Computed values

With rev-vdW-DF2, we obtain for c-[CH(SiI3)CHCHCHCH] adsorbed on CoSi2(111) with Si termination a smallest bond length between C of the adsorbate and Si of the surface of 2.02 angstrom, a longest I–Si bond in the adsorbed species of 2.48 angstrom, a length of the Si–C bond in the adsorbed state of 1.89 angstrom and a longest intra-adsorbate C-C bond length of 1.54 angstrom. Calculations on CCHCHCHCHC* on mixed Ru/Si-terminated RuSi(110) (CsCl structure) with rev-vdW-DF2 yield a smallest bond length between C of the adsorbate and Si of the surface of 1.80 angstrom, a smallest bond length between C of the adsorbate and Ru of the surface of 2.08 angstrom and a longest intra-adsorbate C-C bond length of 1.48 angstrom. Calculations on CHCHCHCHCH adsorbed on the Si-terminated NiSi2(111) surface with rev-vdW-DF2 yield a smallest bond length between C of the adsorbate and Si of the surface of 1.87 angstrom and a longest intra-adsorbate C-C bond length of 1.52 angstrom. With rev-vdW-DF2, we obtain for chain-C6 adsorbed on Si-terminated C54-TiSi2(111) (chain-C6: a chain of bare carbon atoms) (remark: the surface itself rearranges) a smallest bond length between C of the adsorbate and Si of the surface of 1.88 angstrom, a smallest bond length between C of the adsorbate and Ti of the surface of 2.16 angstrom and a longest intra-adsorbate C-C bond length of 1.46 angstrom.